DFT results

WPt$_4$Cu$_3$ (I4/mmm), (100) face, 9.7-Å-thick slab by BEEF-vdW => density of states within about 0.2 eV of the Fermi level 0.676 states/eV per atom
M-type GdTaO4 (C2/c), (110) surface, 14.4 Å film by DFT-PBEsol => electron affinity 2.32 eV
Y$_6$GaAs$_2$Se$_3$ (C2/m), neutral point defect Ga$_{\mathrm{Se}}$ (site 1 of 2), supercell size: 36 atoms by DFT-r2SCAN => density of states within about 0.4 eV of the Fermi level 0.279 states/eV per atom
V$_3$B$_2$ (P4/mbm), point defect Li$_{\mathrm{V}}$ (12-fold site), substitution level 1/18 by DFT (LDA) => density of states within about 0.4 eV of the Fermi level 0.455 states/eV per atom
Zr$_6$PtGe$_2$ (P31m), neutral point defect V$_{\mathrm{Zr}}$ (11-fold site), 27-atom simulation cell, with respect to the elemental phases by DFT-HSE06 (remark: doubtful: it includes the strain energy of another functional's geometry) => formation energy 3.56 eV
ordered W$_{0.5}$Mo$_{0.5}$S$_2$, neutral point defect S$_{\mathrm{Mo}}$ in a sheet, 24-atom simulation cell, with respect to the elemental phases by SCAN+rVV10 => formation energy 6.36 eV
La$_2$Rh$_3$AuSb$_4$ (C222) by WC => density of states within about 0.4 eV of the Fermi level 0.504 states/eV per atom
Mg$_2$Pb$_2$SnS$_5$ (R-3m), (11-20) face, 7.9-Å-thick slab by DFT-PBEsol => calculated band gap 1.56 eV